{"formula": "β-Si3N4", "case": "point defect O_N, N position 2c on the triad axis, defect charge -1, n_defect = 1 × 10²⁰ cm⁻³, carrier–phonon scattering omitted, orientation-averaged", "xc": "HSE06 (partly with r²SCAN force constants) + T-matrix and Boltzmann transport", "remark": "the same calculation in r2SCAN missed its lab check on dopants that give free carriers; the defect's scattering is probably a little low; this method makes the pure crystal's conductivity far too high", "added lattice thermal resistivity Δ(1/κ_L) at room temperature [m K/kW]": 4.0}